Simulation summary

compound & symmetry & case & functional & remark & result \\
\hline
substitutional Al at the Σ5(210)[001] symmetric tilt grain boundary in fcc Cu & - & one Al atom per 0.14 nm² of boundary, pulled along its normal at 0 K with the lateral lattice held, 30-site bicrystal 3.6 Å across at its narrowest with boundaries 12 Å apart, strain counted from the clean bicrystal's length, tension positive & r²SCAN & - & tensile stress at 0% strain -3.1 GPa; tensile stress at 3% strain 2.9 GPa; tensile stress at 6% strain 8.1 GPa; tensile stress at 9% strain 12.2 GPa; tensile stress at 12% strain 15.4 GPa; tensile stress at 15% strain 17.7 GPa \\
amorphous mixed oxide of indium, gallium and zinc in the atomic proportions 5:1:6 & - & O atom (bonded to 1 In and 3 Zn; 3.20 Å from the defect) at an O vacancy (charge 0; the missing O was bonded to 1 In and 2 Zn; nearest metals In at 1.3 Å, Zn at 1.7 Å, Zn at 2.7 Å, Zn at 2.8 Å and Zn at 3.2 Å) & r²SCAN & not checked against measurements; a learned potential made the glass; includes a lasting rearrangement of the glass; with the core hole its sign may differ & initial-state ΔBE(O 1s) vs. the O mean in the defect-free film 0.00 eV; initial-state O 1s core-level binding energy shift relative to the same atom in the defect-free structure -0.12 eV \\
Ni(dmap) adsorbed on Ni/Si-terminated NiSi(111) precovered with 10.4 O per nm² & - & 1.54 nm² cell, dmap: 1-dimethylamino-2-propoxide & rev-vdW-DF2 & this method missed its lab check on clean surfaces; the surface itself rearranges; the layer rearranges into a lower form than its reference; the layer has a lower arrangement that the search missed; may include a further rebuilding of the surface & formation energy with Ni(s), CH4(g), H2O(g), NH3(g) and H2(g) as reference species 1.69 eV \\
interstitial hydrogen close to the interface of SiO2 with the (001) face of silicon (model 2) & - & 7.0 Å into the Si from interface 2, bonded to 2 Si at charge +1, bonded to 1 Si at charge -1 & r²SCAN & one site in one model; shallow levels aren't counted; its depth differs with its charge & most stable defect charge state with the Fermi energy at the top of the silicon valence band 1 e; stable charge q with the Fermi energy at the bottom of the Si conduction band -1 e \\
an interstitial O at the 180° domain wall on (100) in polar orthorhombic (Pca21) HfO2 & - & with the tetragonal pattern reversed and the polar layers in register, charge -2, defect at (0, 0, 0.5) of the non-polar parent's cell, one defect per 51 Å² of wall & r²SCAN+rVV10 & not checked against measurements; the interstitial leaves its cage as the wall passes; the defect changes its form as the wall passes; a layer can be half reversed, so the wall's places are only nominal; the extra O can hold its layer partly reversed; the wall slides freely from some places; uncorrected for its images' field, which can attract the wall & defect–wall interaction energy, with attraction counted as positive 0.372 eV \\
non-crystalline InGaZnO4 formed by cooling at 270 kelvin per picosecond & - & Ga atom (with a share of the trapped electrons; neighbours O at 1.85 and 1.87 Å; H at 1.68 Å; nearest metal In at 2.62 Å; 1.59 Å from the defect) at an O vacancy with one H 2.7 Å away (charge -1; as H on metal; the missing O was bonded to 1 In, 1 Ga and 1 Zn; the metals nearest to the vacant site are In at 1.3 Å, Ga at 1.6 Å, Zn at 2.7 Å, In at 3.1 Å and Ga at 3.4 Å) & HSE06 on r²SCAN geometries & such values missed their lab check; a learned potential made the glass; metals trap two of the electrons, and in HSE06 such forms are almost never as stable as charge +1 & ⁷¹Ga quadrupole coupling C_Q (eQV_zz/h) 17.4 MHz; electric field gradient asymmetry parameter 0.84 \\
five-coordinate site of ScF3(100) & - & ligand transfer F* + Al(C2H5)3 → C2H5* + AlF(C2H5)2, which hands C2H5 to a top Sc atom (originally bonded to 5 F), 1.62 nm² cell & RPBE//r²SCAN+rVV10 & r2SCAN+rVV10 missed its lab check on barriers; no saddle was found; the product has a lower form & activation energy from the adsorbed state 1.78 eV \\
bare Si0.5Ge0.5(100), with buckled dimers (p(2×2)) & - & Si atom (bonded to 3 Cl and Si) of intact adsorbed Si2Cl6, coverage 0.82 per nm² & HSE06 ΔSCF on r²SCAN+rVV10 geometries & its lab check passed, but had no case like this; one random arrangement of the alloy; at best metastable, as a reacted form is lower & Si 2p3/2 core-level binding energy (CLBE, from the surface's pre-adsorption vacuum level, aligned to one measured peak) 106.97 eV; Si 2p3/2 binding energy shift relative to the substrate peak 2.74 eV \\
clean Ge(100)-p(2×2) surface with buckled dimers & - & etch step COF2(g) → COF (on 1 Ge) + F (on 1 Ge) (COF2 breaking its C-F bond), 1.28 nm² cell & r²SCAN+rVV10 & the adsorbed state is a chemically bound adduct; the path starts from an adduct & ZPE correction to the reactant adsorption energy 0 eV \\
dissociation of SiH2I2* into SiHI2* and H* on the Si-terminated C54 TiSi2(111) surface precovered with 5.9 I atoms/nm² & - & 1.36 nm² cell & harmonic transition-state theory on rev-vdW-DF2 & this method missed its lab check on clean surfaces' barriers; the layer has a lower arrangement that the search missed; the surface itself rearranges; only an estimate, as no saddle converged & 200 °C forward rate constant, log10(k/s⁻¹) -0.5; 300 °C forward rate constant, log10(k/s⁻¹) 1.7; 400 °C forward rate constant, log10(k/s⁻¹) 3.2; log10 of the reactive uptake coefficient at 300 °C, excluding site blocking by the layer -11.0 \\
B-O bond-breaking step in the etching of borosilicate glass by aqueous F⁻ (cluster model B(OH)2-OSi(OH)3) & - & 1 further explicit water, etchant at 1 mol/L, an alternative to the lowest path found, associative path & PBE0-D3(BJ)/SMD//B3LYP-D4 & this method missed its lab check; with so few waters the barrier may be far off & Gibbs free energy barrier at 25 °C (largest rise from the reactants or any preceding minimum) 85.2 kJ mol⁻¹ \\
abstraction SiH3N(CH3)2(g) + Br(g) → SiH2N(CH3)2(g) + HBr(g) & - & - & PBE0-D3(BJ)//ωB97X-D3(BJ) & - & reaction enthalpy ΔHr (298 K) -5.4 kJ mol⁻¹ \\
wurtzite-type AlN with beryllium substituted on 4.17% and titanium on 4.17% of the cation sites & - & stress-free, one quasi-random Al44Be2Ti2N48 cell & LDA & - & open-circuit LA velocity along c, vL^D 10.63 km/s \\
bixbyite In2O3 & Ia-3 & Mg on In's site next to Zr on In's site, in its lowest form at each charge & HSE06 & not checked against measurements & relaxation volume (charge state +1, electron reservoir at the VBM) -4.0 Å3; relaxation volume ΔV_rel of the +1 charge state, Fermi energy at the conduction band edge 2.0 Å3 \\
cubic AsB & F-43m, cubic & Li on the B site (LiB) & HSE06 & - & closest lithium–boron distance, charge state +1 2.18 Å; Li off-site displacement, q = +1 1.81 Å; closest lithium–arsenic distance, charge state -1 2.17 Å; Li off-site displacement, q = -1 0.04 Å \\
a-Ga-Zn-O (cation ratio Ga:Zn = 1:5) & - & O atom (bonded to 4 Zn; 2.94 Å from the defect) at interstitial H (charge -1; as a hydroxyl; nearest metals Zn at 2.3 Å, Zn at 2.3 Å, Ga at 2.4 Å, Zn at 2.4 Å and Zn at 2.6 Å) & LAK on r²SCAN geometries & such values missed their lab check; a learned potential made the glass; it may ionize in a larger cell; metals trap two of the electrons, and in HSE06 such forms are almost never as stable as charge +1 & ¹⁷O quadrupole coupling constant (C_Q) 2.61 MHz \\
(Li, Ga) co-doped layered hexagonal ZnO with 16.7% Li and 16.7% Ga on the cation sites, layers held flat & - & stress-free, one quasi-random Zn32Li8Ga8O48 cell & HSE06 on r²SCAN+rVV10 geometries & not checked against measurements & valence band top measured from that of the wurtzite phase, using anion alignment 0.13 eV; CBO with respect to the wurtzite phase (anion-aligned, positive if higher than in wurtzite) 0.08 eV \\
charge-compensated La-doped tetragonal HfO2 (P42/nmc) with La on 6.25% of cation sites and vacancies on 1.56% of O sites & - & clamped to the polar phase's (111) plane at -2% biaxial strain, in its own lowest orientation, one quasi-random Hf30La2O63 cell & HSE06 on r²SCAN+rVV10 geometries & the same calculation in r2SCAN+rVV10 missed its lab check; the tetragonal cell is distorted, and is tetragonal only on average & energy relative to the polar orthorhombic Pca2_1 film 2.3 meV per formula unit \\
gas-phase dissociative electron attachment e⁻ + S(OtBu)2 → S(OtBu) + OtBu⁻ & - & - & PBE0-D3(BJ)//ωB97X-D3(BJ) & not checked against measurements & minimum energy thermochemically required for the reaction at 0 K 0.97 eV \\
a-In-Zn-O (cation ratio In:Zn = 5:1) & - & In atom (neighbours O at 2.08, 2.13, 2.15, 2.18 and 2.21 Å; H at 1.89 Å; nearest metal Zn at 3.13 Å; 1.89 Å from the defect) at an O vacancy with one H 4.1 Å away (charge +1; as H on metal; the missing O was bonded to 4 In; the metals nearest to the vacant site are In at 2.2 Å, In at 2.3 Å, In at 2.5 Å, In at 2.7 Å and Zn at 2.9 Å) & LAK on r²SCAN geometries & such values missed their lab check, which had only other elements; a learned potential made the glass & ¹¹⁵In NQCC (C_Q) 143 MHz; electric field gradient asymmetry parameter 0.66 \\
amorphous mixed oxide of indium, gallium and zinc in the atomic proportions 1:1:2 & - & Ga atom (bonded to 4 O at 1.81 to 1.88 Å), defect-free, quenched sample 8 & r²SCAN & such values missed their lab check; a learned potential made the glass & ⁷¹Ga quadrupole coupling C_Q (eQV_zz/h) -12.4 MHz; electric field gradient asymmetry parameter 0.35 \\
decomposition of SiH3Cl* to SiH3* + Cl* over Co/Si-terminated CoSi(100) in the presence of coadsorbed CO (3.4 nm⁻²) & - & 1.17 nm² cell & harmonic transition-state theory on rev-vdW-DF2 & this method missed its lab check on clean surfaces' barriers; it may split as it lands; the barrier may be too high, as the path starts above the reactants' lowest state & 200 °C forward rate constant, log10(k/s⁻¹) 7.5; 300 °C forward rate constant, log10(k/s⁻¹) 8.4; 400 °C forward rate constant, log10(k/s⁻¹) 9.1 \\
hydroxylated α-Al2O3(0001) surface with 15.3 bridging OH groups per nm² & - & band of the umbrella of CH3 bonded to Al (2 modes per cell) at the reacting site after the step O-SiMe3* + AlMe3 → O-AlMe2* + SiMe4 (earlier: SiMe3(NMe2) binds at O-H and loses NMe2 as HNMe2), 1.4 nm² cell & PBEsol & not checked against measurements; the product may have lower forms & IR intensity per cell with the field normal to the surface 38 km/mol \\
gas-phase abstraction Co(Me-amd)2 + CH3 → Co(CH3NC(CH2)NCH3)(Me-amd) + CH4 & - & Me-amd: N,N'-dimethylacetamidinate & r²SCAN-D4//ωB97X-D3(BJ) & the same calculation in ωB97M-V missed its lab check on activation energies & activation enthalpy at 298 K (from separated reactants, quintet path) 27.7 kJ/mol \\
crystalline SiGe (F-43m) containing 6.25 Be_Ge impurities per hundred Ge sites (1.5×10²¹ cm⁻³) & - & ordered alloy, periodic array of neutral dopants, at the undoped r2SCAN lattice, no spin-orbit coupling & r²SCAN & not checked against measurements & relative band velocity at EF (doped/undoped, with the dopant-array band-folding correction) 0.99; unfolded-band spectral weight at kF 82 %; Be-projected weight of the band at EF 3.8 %; fraction of the band on the replaced host atom prior to doping, at the Fermi surface 3.7 % \\
vacancy-compensated La-doped Pca2₁ ZrO2, La on 6.25% of cation sites and vacancies on 1.56% of O sites & - & clamped to the polar phase's (111) plane at -2% biaxial strain, in its own lowest orientation, one quasi-random Zr30La2O63 cell & r²SCAN & not checked against measurements & energy relative to the polar orthorhombic Pca2_1 film -0.7 meV per formula unit \\
clean h-La2O3(0001) surface & - & band of the La-O stretch of O bonded to La and Mo (mixed with the antisymmetric La-O stretch of O bonded to three La and Mo; the lower in wavenumber of 2 such; 2 modes per cell) at the reacting site after the step MoO2Cl2 → MoO2Cl* + Cl*, 1.2 nm² cell & PBEsol & not checked against measurements; the product may have lower forms & IR intensity per cell with the field normal to the surface 0.7 km/mol \\
hydroxylated (101) face of α-cristobalite SiO2 with 4.9 OH nm⁻² present as single silanols & - & band of the Si-O stretch of OH bonded to Hf and Si (one mode per cell) at the reacting site after the step Hf-O-H* + SiMe3(NMe2) → Hf-O-SiMe3* + HNMe2 (earlier: HfCl4 binds at O-H and loses Cl as HCl, then H2O replaces the grafted group's Cl with OH, releasing HCl (three times)), 1.6 nm² cell & PBEsol & another conformer than in r2SCAN+rVV10; the product may have lower forms & bond length averaged over the stretching bonds 1.676 Å \\
gaseous PdMe & - & name: methylpalladium & G0W0@ωB97X-D3(BJ)//ωB97X-D3(BJ) & not checked against measurements & IE of occupied level 7, numbered from the top with degenerate levels merged 13.7 eV; IE of occupied level 8, numbered from the top with degenerate levels merged 21.4 eV \\
wurtzite AlN & P63mc & Sc on Al's site next to Y on Al's site, in its lowest form at each charge & HSEsol & the pair may not be bound; not checked against measurements & min eig(Pij), elastic dipole tensor, q = +1, EF − E_VBM = 0 (positive for expansion) 22.4 eV; P2 (principal elastic dipole components ordered P1 ≤ P2 ≤ P3, positive = expansive), q = +1, EF = E_VBM 24.9 eV; maximum principal elastic dipole, charge +1, EF − E_VBM = 0 (positive for expansion) 27.3 eV \\
cubic Sc2O3 & Ia-3 & Rh on Sc's site, on the 8a site with 6 O neighbours at a mean 2.12 Å & r²SCAN with HSE06 band edges & less sure for a partly filled d or f shell; the host's gap may be too narrow & (2+/+) double donor level above the valence band 1.08 eV; (2+/+) double donor level below the conduction band 4.61 eV; (+/0) donor level above the valence band 1.81 eV; (+/0) donor level below the conduction band 3.89 eV; (0/−) acceptor level above the valence band 4.10 eV; (0/−) acceptor level below the conduction band 1.59 eV \\
F-decorated O vacancy near the interface of SiO2 with 4H-SiC(11-20) & - & 0.6 Å into the amorphous SiO2 from interface 1 & HSE06 & one site in one model; not checked against measurements & Eb(F) at constant q = +1 (vs. free F atom, Eb > 0 means bound) 6.05 eV; Eb(F) at constant q = 0 (vs. free F atom, Eb > 0 means bound) 3.28 eV; energy required to remove the bound F as a free atom when the Fermi level lies at the 4H-SiC valence band maximum (VBM) 6.05 eV; Eb vs. free F atom (EF = Ev + Eg/2 in 4H-SiC, > 0 if bound) 4.61 eV; binding energy with respect to free atomic fluorine for a Fermi level at the 4H-SiC conduction-band edge (positive means favourable) 4.52 eV \\